Computed values

formula; space group; case; theory; remark; net moment [μB per atom]; measured
tetragonal TiVO4; I4_1md, no. 109; -; DFT-PBEsol; -; 0.17; -
(1 0 0)-oriented monoclinic Ru2Ir3Co2 surface; C2/m, no. 12; 4.3 Å film; vdW-DF2; -; 0.60; -
(1 1 0)-oriented cubic MnRhTe surface; F-43m, no. 216; 8.6 Å film; DFT-PBEsol; -; 1.33; -
orthorhombic PtCo5Al6; Cmmm, no. 65; -; DFT-PBEsol; -; 0.12; -
Heusler Ni2MnSn; Fm-3m; -; DFT (r2SCAN); -; 1.09; saturation moment per atom 1.02 μB
(11-20)-oriented trigonal NaFeO6I surface; P312, no. 149; 5.0 Å film; hybrid DFT (HSE06); -; 0.44; -
rhombohedral NdTlSe2; R-3m, no. 166; -; MS0; "not the ground state; doubtful: the cell isn't fully relaxed"; 0.75; -
Cu2Ge3O8; C2/m; (100) surface, 4.8 Å film; DFT (r2SCAN); not the ground state; 0.15; -
MgNi3F8; R-3m; sheet, 2 layers; rev-vdW-DF2; -; 0.50; -
Fe3Ga2; R-3m; (10-11) surface, 12.5 Å film; DFT-PBEsol; -; 1.09; -
monoclinic NiCu3Al; Cm, no. 8; -; WC; -; 0.03; -
(0 0 1)-oriented orthorhombic CoPd2 surface; Immm, no. 71; 12.1 Å film; AM05; -; 0.91; -
VCr2Mn; F-43m; -; rMS-RPBEl; doubtful; 0.00; -
Ni2Ge3O8; C2/m; -; HSE03; -; 0.31; -
(0 0 1)-oriented monoclinic MgMnF4 surface; C2/c, no. 15; 7.3 Å film; HISS; -; 0.83; -
(1 1 0)-oriented tetragonal Hf4MnRh3 surface; P4/mmm, no. 123; 6.8 Å film; DFT-PBEsol; -; 0.19; -
(1 0 0)-oriented tetragonal RuIr2Co surface; I4/mmm, no. 139; 3.7 Å film; hybrid DFT (HSE06); -; 1.06; -
monoclinic MnPtS4; P2/m, no. 10; -; hybrid DFT (HSE06); -; 0.50; -
orthorhombic MnCo2PdNi4; Pmmm, no. 47; -; DFT-PBEsol; -; 1.10; -
Mg2ZrTi; -; (110)-cut slab, about 8 Å thick, with Ag for the outermost Mg; hybrid DFT (HSE06); -; 0.30; -
(1 1 0)-oriented orthorhombic CePdIn4 surface; Cmcm, no. 63; 4.4 Å film; DFT (r2SCAN); -; 0.21; -
cubic Ba2ZrMnO6; Fm-3m, no. 225; -; mBJ; not the ground state; 0.30; -
Mn4GeS8; -; (001)-cut slab, about 14 Å thick (on the ordered crystal's own axes), with Te for the outermost S; DFT-PBEsol; doubtful; 0.20; -
Rb2AgNiF6; Fm-3m; (110) surface, 11.9 Å film; DFT-PBEsol; -; 0.10; -